orthorhombic antipolar Hf<sub>0.5</sub>Zr<sub>0.5</sub>O<sub>2</sub> (space group No. 61, Pbca) containing cerium on 6.25% of its cation sites, in-plane cell vectors of the polar phase's (001) plane scaled by -2% biaxial strain, own orientation of lowest energy, one special quasi-random Hf<sub>15</sub>Zr<sub>15</sub>Ce<sub>2</sub>O<sub>64</sub> cell by DFT-PBEsol (remark: not checked against measurements) → energy above the polar Pca2_1 film -38.3 meV per formula unit
Ca-doped tetragonal (P42/nmc) ZrO<sub>2</sub> with Ca on 3.12% of cation sites and compensating vacancies on 1.56% of O sites, in-plane cell vectors of the polar phase's (001) plane scaled by +1% biaxial strain, own orientation of lowest energy, one special quasi-random Zr<sub>31</sub>CaO<sub>63</sub> cell by HSE06 on r2SCAN+rVV10 geometries (remark: the same calculation in r2SCAN+rVV10 missed its lab check) → energy above the polar Pca2_1 film 30.5 meV per formula unit
m-ZrO<sub>2</sub> (P21/c), 0% biaxial strain relative to the polar phase's (111) plane, lowest-energy orientation for this phase by r2SCAN+rVV10 (remark: not checked against measurements; the monoclinic phase is strongly distorted) → energy above the polar Pca2_1 film 45.9 meV per formula unit
antipolar orthorhombic (Pbca) HfO2 with Mg on 3.12% of the cation sites and compensating vacancies on 1.56% of the O sites, clamped to the polar phase's (001) plane at -2% biaxial strain, in its own lowest orientation, one quasi-random Hf31MgO63 cell by DFT-r2SCAN (remark: not checked against measurements) → energy above the polar Pca2_1 film -43.7 meV per formula unit
antipolar orthorhombic (Pbca) Hf0.5Zr0.5O2 with Gd on 6.25% of the cation sites and compensating vacancies on 1.56% of the O sites, clamped to the polar phase's (111) plane at +1% biaxial strain, in its own lowest orientation, one quasi-random Hf15Zr15Gd2O63 cell by DFT-r2SCAN (remark: not checked against measurements) → energy above the polar Pca2_1 film -7.8 meV per formula unit
antipolar orthorhombic (Pbca) ZrO2 with Ge on 6.25% of the cation sites, clamped to the polar phase's (111) plane at 0% biaxial strain, in its own lowest orientation, one quasi-random Zr30Ge2O64 cell by DFT (LDA) (remark: not checked against measurements) → energy above the polar Pca2_1 film 10.0 meV per formula unit
polar orthorhombic (Pca21) Hf0.5Zr0.5O2 with Si on 6.25% of the cation sites, clamped to the polar phase's (111) plane at 0% biaxial strain, in its own lowest orientation, one quasi-random Hf15Zr15Si2O64 cell by DFT (LDA) (remark: not checked against measurements) → energy above the polar Pca2_1 film 0.0 meV per formula unit
Mg-doped tetragonal (P42/nmc) ZrO<sub>2</sub> with Mg on 3.12% of cation sites and compensating vacancies on 1.56% of O sites, in-plane cell vectors of the polar phase's (111) plane scaled by +1% biaxial strain, own orientation of lowest energy, one special quasi-random Zr<sub>31</sub>MgO<sub>63</sub> cell by r2SCAN+rVV10 (remark: this method missed its lab check) → energy above the polar Pca2_1 film 14.1 meV per formula unit